Computed values

| Formula | Space group | System | Theory | Result |
|---|---|---|---|---|
| AgGaV2 | P4/mmm | - | PBEsol+DMFT | largest paramagnetic-state d-shell local moment at long times 0.579 Bohr magnetons; instantaneous d-shell moment (maximum over sites) 2.018 Bohr magnetons; quasiparticle mass enhancement 1.607 |
| Hf2TiCoV4Ge4 | Amm2 | at 5 GPa | PBEsol+DMFT | largest paramagnetic-state d-shell local moment at long times 0.389 Bohr magnetons; instantaneous d-shell moment (maximum over sites) 1.839 Bohr magnetons; quasiparticle mass enhancement 1.342 |
| AlTi2W | P4/mmm | - | PBEsol+DMFT | largest paramagnetic-state d-shell local moment at long times 0.106 Bohr magnetons; instantaneous d-shell moment (maximum over sites) 1.613 Bohr magnetons; quasiparticle mass enhancement 1.093 |
| CuF3 | P6322 | - | PBEsol+DMFT | largest paramagnetic-state d-shell local moment at long times 1.789 Bohr magnetons; instantaneous d-shell moment (maximum over sites) 1.838 Bohr magnetons |